DFT results

According to SevenNet-l3i5 (machine-learned potential), a neutral W vacancy (site 3 of 3) in HfWN2 (P3) (36-atom cell, from the pure elements) has an E_form of 0.51 eV.
At the DFT (r2SCAN) level, a neutral Cl vacancy in rock-salt CsCl (Fm-3m) (32-atom cell, Cs-rich) shows an E_form of 0.21 eV.
At the DFT-PBEsol level, the point defect Al_i (q = 0) in Al2MgS2Se2 (#109) (28-atom cell, from the pure elements) (remark: doubtful) shows an E_form of 2.64 eV.
At the DFT (r2SCAN) level, a neutral P vacancy in PtPBr (P3m1) (27-atom cell, from the pure elements) (remark: doubtful: it includes the strain energy of another functional's geometry) shows an E_form of 2.20 eV.
According to PBE+D3(BJ), the point defect H_i (q = 0) in MoNbSe4 (#164) (36-atom cell, from the pure elements) (remark: doubtful: the cell's symmetry or starting geometry may have kept it from a lower structure) has an E_form of 0.71 eV.
According to DFT-PBE, the point defect v_Na (q = 0) in In2Na (#191) (36-atom cell, Na-rich) (remark: doubtful) has an E_form of 0.87 eV.
At the DFT (r2SCAN) level, the point defect S_Sb (q = 0) in K2S6Sb2Zr (#147) (33-atom cell, from the pure elements) (remark: doubtful: it includes the strain energy of another functional's geometry) shows an E_form of 2.26 eV.
At the PBE+D3 level, a neutral Sn-on-Ge antisite in SnGeO4 (Pmn21) (24-atom cell, from the pure elements) (remark: doubtful: it includes the strain energy of another functional's geometry) shows an E_form of 0.68 eV.
According to r2SCAN+D4, a neutral N vacancy (site 3 of 6) in In2AlN3 (Cm) (24-atom cell, from the pure elements) (remark: doubtful: it includes the strain energy of another functional's geometry) has an E_form of 3.49 eV.
According to DFT (r2SCAN), a neutral S vacancy (3-fold site) in a sheet of Sc4S3Se3 (20-atom cell, from the pure elements) (remark: doubtful: it includes the strain energy of another functional's geometry) has an E_form of 4.25 eV.
At the DFT-PBE level, the point defect v_In (q = 0) (site 4 of 5) in AlAs4In5P2 (#6) (24-atom cell, from the pure elements) (remark: doubtful) shows an E_form of 3.28 eV.
According to PET-OMAD-S+D3(BJ) (machine-learned potential), a neutral Se vacancy (site 3 of 6) in W3MoS2Se6 (P3m1) (36-atom cell, from the pure elements) has an E_form of 3.25 eV.
According to DFT-PBEsol, the point defect v_N (q = 0) (next to 6 Nb) in N4Nb3Ta (#187) (32-atom cell, from the pure elements) has an E_form of 3.25 eV.
At the DFT-PBEsol level, the point defect Al_i (q = 0) in dhcp Al (36-atom cell, from the pure elements) (remark: doubtful) shows an E_form of 3.13 eV.
At the DFT-PBE level, the point defect H_i (q = 0) in As3GaIn2 (#156) (24-atom cell, from the pure elements) (remark: doubtful) shows an E_form of 1.06 eV.
According to r2SCAN+D3(BJ), the point defect Li_i (q = 0) in C2PbSi (#160) (under -1% of biaxial strain in the (0001) plane (on the ordered crystal's own axes), 28-atom cell, from the pure elements) (remark: doubtful: it includes the strain energy of another functional's geometry) has an E_form of 0.57 eV.